{"compound": "InIr4Sr2Sb3", "space_group": "C222, #21", "system": "Sn at the Sb position (4-fold site), sublattice concentration 1/9", "method": "optB88-vdW", "remark": "doubtful: it includes the strain energy of another functional's geometry", "substitution energy [eV]": 0.0}